First-principles data

r2SCAN+rVV10 predicts that HfI4 adsorbed on a full inhibitor layer of acetic acid (bound by AcOH → C2H3O2* + ½ H2; 7.4 per nm²), less one molecule per cell, on clean (110) facet of W (surface cell area 1.48 nm²) has a minimum interatomic distance between I of the adsorbed molecule and H of the inhibitor layer of 3.29 angstrom, a Δz of the precursor's Hf from the undisturbed layer's top heavy atom, positive above it of 4.2 angstrom and an adsorbate net charge from Bader analysis of -0.19 e. r2SCAN+rVV10 predicts that HfI4 adsorbed on a full inhibitor layer of trimethoxy(propyl)silane (bound by Si(nPr)(OMe)3 + H* → SiC5H13O2* + CH4O; 2.5 per nm²) on amorphous HfO2 with 6.7 OH/nm² (surface cell area 1.19 nm²) (remark: one patch of a glass that a learned potential made) has a minimum interatomic distance between I of the adsorbed molecule and H of the inhibitor layer of 3.15 angstrom, a Δz of the precursor's Hf from the undisturbed layer's top heavy atom, positive above it of 1.8 angstrom and an adsorbate net charge from Bader analysis of 0.04 e.